Zr6AlTe2 (space group P31m, #157), Se substitutional on Te, 1 out of 6; hybrid DFT (HSE06); substitution energy E_sub -0.38 eV
IrRh (space group Pmmn, #59), (110)-oriented surface, 11.0 Å thick film; MS0; work function 5.43 eV
NbPt3 (space group P21/m), Cd substituting for Nb (site 2 of 2), 1 in 8; r2SCAN+SOC (remark: doubtful: it includes the strain energy of another functional's geometry); substitution energy E_sub 1.99 eV
NaMg2InSe4 (space group I-42m, #121), (100)-oriented surface, 9.4 Å thick film; hybrid DFT (HSE06); ionization potential (IP) 6.04 eV